Computed values

formula & space group & case & method & remark & result \\
\hline
β-gallium oxide & - & Hf_Ga-Ti_Ga & HSE06 & - & μ_spin(q = +2) 0 μB; μ_spin(q = +1) 1 μB \\
zinc-blende GaAs & F-43m & Se on As's site & HSE06 & - & μ_spin(q = +1) 0 μB \\
α-alumina & R-3c & Ge_Al-V_Al & HSE06 & Ge_Al–v_Al can rearrange into a lower defect & μ_spin(q = -1) 1 μB; μ_spin(q = -2) 0 μB \\
α-quartz germanium dioxide & - & N_O-V_O & HSE06 & N_O–v_O(0) has rearranged away from the named sites & μ_spin(q = 0) 1 μB \\
monoclinic hafnium oxide & - & Ta_Hf-H_i & HSE06 & - & μ_spin(q = +2) 0 μB; μ_spin(q = 0) 0 μB; μ_spin(q = -1) 1 μB; μ_spin(q = -2) 2 μB \\
ordered Hf0.5Zr0.5O2 & Pc & Mg_Hf-Ti_Hf, an ordered alloy & HSE06 & the host may rearrange around Mg_Hf–Ti_Hf(+2) & μ_spin(q = +2) 2 μB \\
m-zirconia & - & Ca_Zr-Sr_Zr & HSE06 & the host may rearrange around Ca_Zr–Sr_Zr(-2) & μ_spin(q = -2) 0 μB \\
wurtzite aluminum nitride & P6_3mc & Ga_Al-Hf_Al & HSE06 & - & μ_spin(q = +1) 0 μB; μ_spin(q = 0) 1 μB; μ_spin(q = -1) 0 μB \\
wurtzite GaN & P63mc & Be on Ga's site next to a vacancy of Ga & HSE06 & Be_Ga–v_Ga(-4) may not be converged; Be_Ga–v_Ga can rearrange into a lower defect & μ_spin(q = -4) 0 μB \\
hexagonal lanthanum oxide & - & Ge_La-Hf_La & HSE06 & the host may rearrange around Ge_La–Hf_La(-2) & μ_spin(q = -2) 0 μB \\
4H-silicon carbide & - & C_Si-P_Si & HSE06 & - & μ_spin(q = +1) 0 μB; μ_spin(q = -1) 0 μB \\
α-calcium fluoride & - & La_Ca-Y_Ca & HSE06 & - & μ_spin(q = +2) 0 μB; μ_spin(q = +1) 1 μB \\
zincblende indium phosphide & F-43m & C_P-V_In & HSE06 & C_P–v_In(+3) can rearrange into a lower defect; C_P–v_In can rearrange into a lower defect & μ_spin(q = +3) 1 μB \\
rutile titanium dioxide & P4_2/mnm & Ga_Ti-Mg_Ti & HSE06 & sensitive to the host's soft mode; the host may rearrange around Ga_Ti–Mg_Ti(+2) & μ_spin(q = +2) 3 μB \\
germanium-I & - & N_Ge-S_Ge & HSE06 & - & μ_spin(q = +1) 0 μB \\
h-boron nitride & P6_3/mmc & C_N-V_B & HSE06 & C_N–v_B(+1) can rearrange into a lower defect; C_N–v_B can rearrange into a lower defect & μ_spin(q = +1) 1 μB \\